Simulation summary

Task: estimate the PET-OMat-S (machine-learned potential) result for Al₅AgNi₄ (P4/mmm) (remark: without LO-TO splitting).
Answer: highest zone-center phonon 356 cm⁻¹

Task: estimate the r2SCAN result for Al₃Cu₂PdZr₃ (P6̄2m).
Answer: resistivity from phonons at 300 K (in the basal plane) 70.42 μΩ cm, resistivity from phonons at 300 K (along c) 24.57 μΩ cm, electron-phonon coupling constant λ 0.252 and electrons' mean free path at 300 K 5.930 nm

Q: What does PBEsol give for CdZnTe2 (P3m1)?
A: The calculated smallest direct gap is 0.703 eV.

Task: estimate the r2SCAN result for RuWVTa (P4mm) (-1.5% axial strain in the [110] direction).
Answer: volume 15.1 Å³ per atom

Q: What does r2SCAN+SOC give for MoNbN (P4/nmm)?
A: The density of states within about 0.2 eV of the Fermi level is 0.293 states/eV per atom.

Q: What does HSE06 give for Cu₂AuY₃ (P4/mmm) (remark: without LO-TO splitting)?
A: The highest zone-center phonon is 159 cm⁻¹.

Task: estimate the r2SCAN result for ZnAgPdSc (F4̄3m).
Answer: density 8.140 g/cm³, mean distance to the nearest neighbour 2.781 Å, lattice constant a 6.422 Å and mean distance from the Ag site to its 8 nearest neighbours 2.781 Å

Q: What does PBEsol give for AlBiS₃ (P2₁/m)?
A: The calculated smallest direct gap is 1.360 eV.

Q: What does CHGNet 0.3.0+D3(BJ) (machine-learned potential) give for Mn₃Mg₃Se₄Te₂ (P3m1) ((0001) in-plane biaxial strain of +1%) (remark: not the ground state)?
A: The lowest optical phonon at the zone centre (negative if imaginary) is 11.30 cm⁻¹.

Task: estimate the r2SCAN+D3(BJ)-ATM result for AlScIn₂As₄ (R3m) (remark: doubtful: it includes the strain energy of another functional's geometry).
Answer: formation energy -0.58 eV per atom

Q: What does TPSS give for YLaC₄ (Cmmm) (remark: doubtful: it includes the strain energy of another functional's geometry)?
A: The energy of mixing from YC2 and LaC2 in the I4/mmm structure is 46.11 meV/atom.

Q: What does HSE12 give for Mg4HgSTe4 (R3m)?
A: The calculated smallest direct gap is 1.735 eV.